Within DFT (PBEsol), PtRh2Cd (Cmmm) (lattice fixed to that of PtRh2Zn) is found to have a lowest Γ-point phonon frequency excluding acoustic modes (imaginary reported as negative) of 77.03 cm⁻¹.
CaTlSbCl6 (P312) was studied in DFT (r2SCAN), where its lattice constant a equals 7.057 Å, its cell parameter along the c axis equals 6.820 Å, its ρ equals 3.269 g/cm3, its mean nearest-neighbor separation equals 2.739 Å and its mean bond length at the Cl site for 2-fold coordination equals 2.706 Å.